amorphous In-Zn-O with In:Zn = 1:2, In atom (bonded to 5 O at 2.10 to 2.26 Å), defect-free, quenched sample 6; LAK on r2SCAN geometries (remark: such values missed their lab check, which had only other elements; a learned potential made the glass); C_Q (e²qQ/h) of ¹¹⁵In -179 MHz
amorphous In2O3, In atom (bonded to 6 O at 2.13 to 2.23 Å) (the higher in coupling of 2 such), defect-free, quenched sample 6; r2SCAN with semicore states (remark: such values missed their lab check, which had only other elements; a learned potential made the glass); C_Q (e²qQ/h) of ¹¹⁵In 162 MHz
amorphous multicomponent oxide with In, Ga and Zn cations in a mole ratio of 2:1:1, In atom (with a share of the trapped electrons; neighbours O at 2.06, 2.14 and 2.16 Å; nearest metal Ga at 2.66 Å; 1.77 Å from the defect) at an O vacancy with one H 2.3 Å away (charge -1; as H on metal; the missing O was bonded to 1 In, 1 Ga and 1 Zn; the metals nearest to the vacant site are Ga at 1.6 Å, In at 1.8 Å, Zn at 2.6 Å, Zn at 2.9 Å and Ga at 3.4 Å); LAK on r2SCAN geometries (remark: such values missed their lab check, which had only other elements; a learned potential made the glass; metals trap two of the electrons, and in HSE06 such forms are almost never as stable as charge +1); C_Q (e²qQ/h) of ¹¹⁵In -194 MHz; electric field gradient asymmetry parameter 0.58
amorphous In-Zn-O with In:Zn = 2:1, In atom (bonded to 6 O at 2.07 to 2.30 Å), defect-free, quenched sample 6; r2SCAN with semicore states (remark: such values missed their lab check, which had only other elements; a learned potential made the glass; the sign means little, as η is near 1); C_Q (e²qQ/h) of ¹¹⁵In -152 MHz
amorphous multicomponent oxide with In, Ga and Zn cations in a mole ratio of 4:1:1, In atom (bonded to 6 O at 2.12 to 2.60 Å), defect-free, quenched sample 5; r2SCAN with semicore states (remark: such values missed their lab check, which had only other elements; a learned potential made the glass); C_Q (e²qQ/h) of ¹¹⁵In -211 MHz
amorphous In-Zn oxide (In:Zn = 5:1), In atom (bonded to 5 O; to 6 O without the defect; 2.48 Å from the defect) at an O vacancy holding two H (charge +2; as one H on metal and a hydroxyl; the missing O was bonded to 2 In and 1 Zn; nearest metals Zn at 1.8 Å, In at 2.2 Å, In at 2.5 Å, In at 3.4 Å and In at 3.4 Å); DFT-r2SCAN (remark: such values missed their lab check, which had only other elements; a learned potential made the glass); C_Q (e²qQ/h) of ¹¹⁵In -257 MHz; electric field gradient asymmetry parameter 0.86
amorphous In-Ga-O with In:Ga = 3:1, In atom (with a share of the trapped electrons; neighbours O at 2.13, 2.14 and 2.24 Å; nearest metal In at 2.78 Å; 1.3 Å from the defect) at an O vacancy with one H 2.3 Å away (charge -1; as H on metal; the missing O was bonded to 3 In; the metals nearest to the vacant site are In at 1.3 Å, In at 2.0 Å, In at 2.5 Å, In at 3.7 Å and In at 3.8 Å); DFT-r2SCAN (remark: such values missed their lab check, which had only other elements; a learned potential made the glass; the structure isn't a minimum in HSE06; it may ionize in a larger cell; metals trap two of the electrons, and in HSE06 such forms are almost never as stable as charge +1); C_Q (e²qQ/h) of ¹¹⁵In 260 MHz; electric field gradient asymmetry parameter 0.65
amorphous multicomponent oxide with In, Ga and Zn cations in a mole ratio of 5:1:6, In atom (with a share of the trapped electrons; neighbours O at 2.12, 2.15 and 2.20 Å; nearest metal Zn at 2.60 Å; 1.27 Å from the defect) at an O vacancy (charge 0; the missing O was bonded to 1 In and 2 Zn; nearest metals In at 1.3 Å, Zn at 1.7 Å, Zn at 2.7 Å, Zn at 2.8 Å and Zn at 3.2 Å); DFT-r2SCAN (remark: such values missed their lab check, which had only other elements; a learned potential made the glass; includes a lasting rearrangement of the glass); C_Q (e²qQ/h) of ¹¹⁵In -308 MHz; electric field gradient asymmetry parameter 0.44
amorphous multicomponent oxide with In, Ga and Zn cations in a mole ratio of 10:1:1, In atom (bonded to 6 O at 2.03 to 2.27 Å), defect-free, quenched sample 7; r2SCAN with semicore states (remark: such values missed their lab check, which had only other elements; a learned potential made the glass); C_Q (e²qQ/h) of ¹¹⁵In -103 MHz
amorphous In-Zn-O with In:Zn = 1:5, In atom (bonded to 6 O; to 5 O without the defect; 3.92 Å from the defect) at interstitial H (charge -1; as H on metal; nearest metals Zn at 1.6 Å, Zn at 1.7 Å, Zn at 2.4 Å, Zn at 2.5 Å and In at 3.1 Å); LAK on r2SCAN geometries (remark: such values missed their lab check, which had only other elements; a learned potential made the glass; usually not the lowest form at this charge); C_Q (e²qQ/h) of ¹¹⁵In -118 MHz
amorphous In-Ga oxide (In:Ga = 2:1), In atom (with a share of the trapped electrons; neighbours O at 2.13, 2.19, 2.21 and 2.39 Å; nearest metal Ga at 2.86 Å; 1.9 Å from the defect) at an O vacancy (charge 0; the missing O was bonded to 2 In and 1 Ga; nearest metals Ga at 1.6 Å, In at 1.9 Å, In at 2.6 Å, Ga at 3.1 Å and In at 3.6 Å); LAK on r2SCAN geometries (remark: such values missed their lab check, which had only other elements; a learned potential made the glass; the sign means little, as η is near 1); C_Q (e²qQ/h) of ¹¹⁵In -220 MHz; electric field gradient asymmetry parameter 0.85
amorphous In-Ga-O with In:Ga = 1:1, In atom (bonded to 5 O; to 6 O without the defect; 2.51 Å from the defect) at an O vacancy (charge +2; the missing O was bonded to 2 In and 2 Ga; nearest metals Ga at 2.0 Å, Ga at 2.1 Å, In at 2.4 Å, In at 2.5 Å and Ga at 3.2 Å); DFT-r2SCAN (remark: such values missed their lab check, which had only other elements; a learned potential made the glass); C_Q (e²qQ/h) of ¹¹⁵In 152 MHz; electric field gradient asymmetry parameter 0.34
amorphous multicomponent oxide with In, Ga and Zn cations in a mole ratio of 3:2:1, In atom (bonded to 6 O; 2.97 Å from the defect) at interstitial H (charge -1; as a hydroxyl; nearest metals Zn at 2.4 Å, Ga at 2.4 Å, Ga at 2.5 Å, Ga at 2.7 Å and In at 2.9 Å); LAK on r2SCAN geometries (remark: such values missed their lab check, which had only other elements; a learned potential made the glass; metals trap two of the electrons, and in HSE06 such forms are almost never as stable as charge +1; includes a lasting rearrangement of the glass); C_Q (e²qQ/h) of ¹¹⁵In 137 MHz
amorphous multicomponent oxide with In, Ga and Zn cations in a mole ratio of 3:1:1, In atom (bonded to 5 O; 3.87 Å from the defect) at an O vacancy with one H 2.8 Å away (charge -1; as H on metal; the missing O was bonded to 3 In and 1 Ga; the metals nearest to the vacant site are Ga at 1.4 Å, In at 2.0 Å, In at 2.5 Å, In at 3.6 Å and Ga at 3.9 Å); HSE06 on r2SCAN geometries (remark: such values missed their lab check, which had only other elements; a learned potential made the glass; metals trap two of the electrons, and in HSE06 such forms are almost never as stable as charge +1); C_Q (e²qQ/h) of ¹¹⁵In 346 MHz
amorphous In-Zn oxide (In:Zn = 1:1), In atom (neighbours O at 1.99, 2.03, 2.10 and 2.12 Å; nearest metal Zn at 2.88 Å; 2.44 Å from the defect) at an O vacancy (charge +2; the missing O was bonded to 2 In and 2 Zn; nearest metals In at 2.4 Å, In at 2.7 Å, Zn at 2.7 Å, Zn at 2.7 Å and Zn at 2.7 Å); DFT-r2SCAN (remark: such values missed their lab check, which had only other elements; a learned potential made the glass); C_Q (e²qQ/h) of ¹¹⁵In -373 MHz; electric field gradient asymmetry parameter 0.45